{"compound": "orthorhombic Ge₃Si₇", "space_group": "Imm2", "system": "uniaxial ε_[010] = +1%, ε⊥ = 0", "method": "r2SCAN", "energy relative to the unstrained structure [meV/atom]": 1.188, "σ (uniaxial, tension positive) [GPa]": 1.809}
{"compound": "NiCo", "space_group": "Pm-3m", "method": "r2SCAN", "ρ [g/cm³]": 8.905, "average distance from each atom to its closest neighbor [Å]": 2.424, "cell length a [Å]": 2.799, "average distance from the Co site to its 8 nearest neighbors [Å]": 2.424}
{"compound": "orthorhombic Ti₂ZnGe₃", "space_group": "Amm2", "method": "HSE06", "lowest Γ-point phonon frequency excluding acoustic modes (imaginary reported as negative) [cm^-1]": 88.69}
{"compound": "cubic Mg₆Bi₂N", "space_group": "Fm3̄m", "method": "PBEsol", "lowest Γ-point phonon frequency excluding acoustic modes (imaginary reported as negative) [cm^-1]": 69.71}
{"compound": "orthorhombic Hf₂ZrAl₃", "space_group": "Cmmm", "method": "PBEsol", "computed bandgap [eV]": 0.00}
{"compound": "cubic HfCu₄Al", "space_group": "F4̄3m", "method": "r2SCAN", "ρ [g/cm³]": 9.368, "average distance from each atom to its closest neighbor [Å]": 2.571, "cell length a [Å]": 6.882, "average distance from the Al site to its 16 nearest neighbors [Å]": 2.884}
{"compound": "Ga2Al2AsSb3", "space_group": "R3m", "method": "LDA", "average volume per atom [Å³/atom]": 26.7}
{"compound": "rhombohedral CsYIn₂Br₆", "space_group": "R3", "method": "PBEsol", "bulk modulus B0 [GPa]": 13}
{"compound": "CaCuO2", "space_group": "P4/mmm", "method": "PBEsol+D3(BJ)", "mean density of states in a window of roughly ±0.2 eV centred on EF [states/eV per atom]": 0.177, "mean Fermi velocity ⟨vF⟩ [10⁵ m/s]": 6.677}
{"compound": "monoclinic CaMg₃Se₄", "space_group": "Cm", "system": "under uniaxial strain of -3.6% in the [010] direction", "method": "r2SCAN", "static dielectric constant": 6.8}
{"compound": "Sc3GaPb", "space_group": "Pm-3m", "method": "PBEsol", "ρ [g/cm³]": 5.468, "average distance from each atom to its closest neighbor [Å]": 2.708, "cell length a [Å]": 5.001, "average distance from the Ga site to its 6 nearest neighbors [Å]": 2.500}
{"compound": "NaFeO3", "space_group": "R-3c", "method": "r2SCAN", "remark": "not the ground state", "polycrystalline shear wave velocity [km/s]": 3.952, "ΘD (elastic) [K]": 621.9}